Formula  Functional  Energy change from the start [eV]
Si: the Si(001) surface with 3 O and 3 H added, structure c5b057  Ours   (PBEsol)  -2.70